First-principles data

PET-MAD-S 1.6 (machine-learned potential) predicts that monoclinic CuAg2La2 (#12) has a lowest ω_opt(Γ) (< 0 if imaginary) of 46.25 cm^-1.

SevenNet-0 (machine-learned potential) predicts that trigonal Ni2CoHf3Si3 (#156) has a lowest ω_opt(Γ) (< 0 if imaginary) of 62.36 cm^-1.

r2SCAN predicts that a 2D form of WS2 (+0.5% in-plane biaxial strain) has a lowest ω_opt(Γ) (< 0 if imaginary) of 293.2 cm^-1.

PET-OMat-S (machine-learned potential) predicts that cubic BiIn2 (#225) has a lowest ω_opt(Γ) (< 0 if imaginary) of 81.50 cm^-1.

r2SCAN gives tetragonal ZrHf3O8 (#121) ((001) in-plane biaxial strain of -1%) a lowest ω_opt(Γ) (< 0 if imaginary) of 61.02 cm^-1, a mean clamped-ion dielectric constant of 4.809, a directionally averaged long-wavelength refractive index of 2.193 and an optical birefringence (extraordinary minus ordinary) of -0.094.

PET-OMat-S (machine-learned potential) predicts that monoclinic Ir2MoCr (#10) has a lowest ω_opt(Γ) (< 0 if imaginary) of 90.28 cm^-1.

PET-OMAD-S (machine-learned potential) gives Ta4Ti3W (P4/mmm) a lowest ω_opt(Γ) (< 0 if imaginary) of 43.86 cm^-1.

GFN1-xTB (tight binding) gives tetragonal Cu8Ru (#139) a lowest ω_opt(Γ) (< 0 if imaginary) of 77.91 cm^-1.

SevenNet-0 (machine-learned potential) gives Mg3Sn3Se4Te2 (C2/m) a lowest ω_opt(Γ) (< 0 if imaginary) of -62.14 cm^-1.

MACE-MPA-0 (machine-learned potential) predicts that TiV2Cr (Fm-3m) has a lowest ω_opt(Γ) (< 0 if imaginary) of 166.2 cm^-1.

rVV10 predicts that monoclinic C7H11NO4 (#4) (pressure: 4 GPa) has a lowest ω_opt(Γ) (< 0 if imaginary) of 43.87 cm^-1.

PET-OMAD-S (machine-learned potential) predicts that hexagonal Zn4La3Si2 (#189) has a lowest ω_opt(Γ) (< 0 if imaginary) of 63.69 cm^-1.

MACE-MPA-0 (machine-learned potential) predicts that rhombohedral Co2PdSi4 (#166) has a lowest ω_opt(Γ) (< 0 if imaginary) of 84.24 cm^-1.

MACE-MPA-0 (machine-learned potential) gives trigonal B6P3NSb2 (#156) a lowest ω_opt(Γ) (< 0 if imaginary) of -206.8 cm^-1.

HSE06 gives tetragonal AuCsC2 (#131) a lowest ω_opt(Γ) (< 0 if imaginary) of 18.84 cm^-1.

MACE-MPA-0 (machine-learned potential) gives Co7Sn3 (C2/m) a lowest ω_opt(Γ) (< 0 if imaginary) of 44.64 cm^-1.